zinc nickel oxide ZnNiO$_2$ (R3m, No. 160), parallel spin configuration by DFT (LDA) → electronic DOS in a window of about ±0.4 eV centered on the Fermi energy 0.599 states/eV per atom, spin polarization ratio near the Fermi energy -61.62 %, highest spin moment of any atom 1.439 Bohr magnetons
hafnium molybdenum silicide HfMoSi (Pnma, No. 62) by vdW-DF-cx → electronic DOS in a window of about ±0.4 eV centered on the Fermi energy 0.456 states/eV per atom
GeIr$_2$SiZr (I4mm, No. 107), -4.5% axial strain in the [001] direction by DFT-PBEsol → electronic DOS in a window of about ±0.4 eV centered on the Fermi energy 0.380 states/eV per atom, strain-induced change in total energy 30.63 meV per atom, uniaxial stress σ (positive in tension) -13.72 GPa
Hf6P3Se4S2 (C2/m) by r2SCAN+D3(BJ) → electronic DOS in a window of about ±0.4 eV centered on the Fermi energy 0.270 states/eV per atom
intermetallic MgScTi$_4$Co$_6$ (I4/mmm, No. 139), at 10 GPa by DFT-r2SCAN → electronic DOS in a window of about ±0.4 eV centered on the Fermi energy 0.386 states/eV per atom, spin polarization ratio near the Fermi energy 71.57 %, highest spin moment of any atom 1.069 Bohr magnetons
tungsten chromium oxide WCrO$_6$ (P4/nmm, No. 129), same cell size and shape as WMoO$_6$ by DFT-r2SCAN → electronic DOS in a window of about ±0.4 eV centered on the Fermi energy 0.153 states/eV per atom
GaHf$_3$MnSb$_2$Zr$_2$ (Amm2, No. 38), FM by DFT-HSE06 → electronic DOS in a window of about ±0.4 eV centered on the Fermi energy 0.375 states/eV per atom, spin polarization ratio near the Fermi energy -5.86 %, highest spin moment of any atom 4.472 Bohr magnetons
intermetallic Ru$_4$CoPt$_3$Al$_8$ (I4/mmm, No. 139) by r2SCAN-L → electronic DOS in a window of about ±0.4 eV centered on the Fermi energy 0.189 states/eV per atom
Os4O5 (Cmcm) by rev-vdW-DF2 → electronic DOS in a window of about ±0.4 eV centered on the Fermi energy 0.613 states/eV per atom
ordered Ta$_{0.5}$Nb$_{0.5}$S$_2$ (P$\bar{3}$m1, No. 164), +1% equibiaxial strain in (0001) by r2SCAN+D3(BJ) → electronic DOS in a window of about ±0.4 eV centered on the Fermi energy 0.665 states/eV per atom, strain-induced change in total energy 3.399 meV per atom, mean in-plane stress (negative in compression) 2.600 GPa
Ga$_2$GeIn$_2$SnTe$_6$ (Amm2, No. 38) by r2SCAN+SOC → electronic DOS in a window of about ±0.4 eV centered on the Fermi energy 0.387 states/eV per atom
BiSbSc$_8$Te$_6$ (Fmm2, No. 42), +2% axial strain in the [010] direction by DFT-PBEsol → electronic DOS in a window of about ±0.4 eV centered on the Fermi energy 0.695 states/eV per atom, strain-induced change in total energy 1.806 meV per atom, uniaxial stress σ (positive in tension) 1.068 GPa
AlAs$_4$In$_6$P$_3$ (R3m, No. 160) by MS1 → electronic DOS in a window of about ±0.4 eV centered on the Fermi energy 0.417 states/eV per atom
rhombohedral UB₂C (#166) by PBEsol+SOC (remark: doubtful) → electronic DOS in a window of about ±0.4 eV centered on the Fermi energy 1.065 states/eV per atom, highest spin moment of any atom 1.260 Bohr magnetons, magnitude of the largest atomic orbital magnetic moment 1.021 Bohr magnetons
Br$_{12}$CrCs$_4$Si (R$\bar{3}$m, No. 166) by DFT-PBEsol → electronic DOS in a window of about ±0.4 eV centered on the Fermi energy 0.792 states/eV per atom, spin polarization ratio near the Fermi energy 28.86 %, highest spin moment of any atom 2.183 Bohr magnetons
Mg2Al (Pnma) by DFT-PBEsol → electronic DOS in a window of about ±0.4 eV centered on the Fermi energy 0.393 states/eV per atom, relative total energy (C2/c phase taken as zero) 11.96 meV per atom